Crystal & System & Theory & Remark & Indium-115 quadrupolar coupling C_Q [MHz] \\
\hline
amorphous InGaZnO$_4$ quenched at 3 K/ps & In atom (bonded to 6 O; 2.91 Å from the defect) at interstitial H (charge -1; as a hydroxyl; nearest metals Ga at 2.4 Å, In at 2.7 Å, Ga at 2.7 Å, In at 2.9 Å and Ga at 3.2 Å) & LAK on r2SCAN geometries & such values missed their lab check, which had only other elements; a learned potential made the glass; it may ionize in a larger cell; metals trap two of the electrons, and in HSE06 such forms are almost never as stable as charge +1 & 161 \\